PBE+U predicts that Mn3NF12 (space group Im-3m) has a largest spin moment on one atom of 3.920 μB.
r2SCAN predicts that LaCeSb2Te2 (space group P4mm) (-1.5% uniaxial strain along [100]) has a largest spin moment on one atom of 0.753 μB.